LDA gives a selenium dopant on an arsenic site (site 2 of 2) in triclinic ordered In0.5Ga0.5As0.375Sb0.625 (P1) (1 out of 6) (remark: doubtful) a substitution energy of -0.3 eV.
r²SCAN+rVV10 gives a bismuth dopant on an antimony site in trigonal ordered In0.5Al0.5As0.75Sb0.25 (P3m1) (1 out of 4) a substitution energy of 0.6 eV.
r²SCAN predicts that a lead dopant on a titanium site in tetragonal HfTi4N4 (I4/m) (1 out of 16) has a substitution energy of 7.8 eV.
r²SCAN+rVV10 predicts that Bi substituting for Sn in Li2SnGeS4 (Cm) (1 in 4) has a substitution energy of 1.3 eV.
PBEsol gives a phosphorus dopant on a nitrogen site (next to 4 Al and 2 In) in orthorhombic Sc2InAl3N6 (Pmm2) (1 out of 24) (remark: doubtful: the cell isn't fully relaxed) a substitution energy of 3.6 eV.
r²SCAN+SOC gives Zr substituting for Ga (4-fold site) in Ca2Ga2O5 (Ima2) (1 in 8) (remark: doubtful: it includes the strain energy of another functional's geometry) a substitution energy of -1.1 eV.
r²SCAN+rVV10 gives an iodine dopant on a tellurium site (next to 3 As) in trigonal Sn2As2Te5 (P-3m1) (1 out of 20) a substitution energy of 0.0 eV.
optB88-vdW gives a lead dopant on a tantalum site in monoclinic Ta2WMo2Si3 (C2/c) (1 out of 8) (remark: doubtful: it includes the strain energy of another functional's geometry) a substitution energy of 5.1 eV.
HSE06 gives a mercury dopant on an indium site in tetragonal silver indium selenide (1 out of 10) a substitution energy of 2.1 eV.
r²SCAN+SOC predicts that a lithium dopant on a palladium site (site 2 of 2) in D024 TiPd3 (1 out of 36) (remark: doubtful: it includes the strain energy of another functional's geometry) has a substitution energy of 0.8 eV.
r²SCAN gives a lithium dopant on a nickel site (next to 1 Co and 11 Ni) in tetragonal CoNi8 (I4/mmm) (1 out of 24) a substitution energy of 0.3 eV.
r²SCAN predicts that a platinum dopant on an iridium site (6-fold site) in monoclinic La3Ir7Pd2 (C2/m) (1 out of 21) has a substitution energy of -0.7 eV.
r²SCAN+D3(BJ) predicts that a chlorine dopant on an oxygen site (next to 2 Cu) in orthorhombic Ca2CuO3 (dicalcium cuprate) (Immm) (1 out of 15) has a substitution energy of 3.2 eV.
PET-MAD-S 1.6 (machine-learned potential) gives a zirconium dopant on a bismuth site (6-fold site) in monoclinic BiO2 (bismuth dioxide) (C2/c) (1 out of 12) a substitution energy of -6.8 eV.
PBEsol predicts that a gold dopant on a tin site in hexagonal PtSn (1 out of 16) has a substitution energy of 1.3 eV.
r²SCAN gives a sodium dopant on a barium site in cubic Ba3GeO5 (P-43m) (1 out of 12) a substitution energy of 3.8 eV.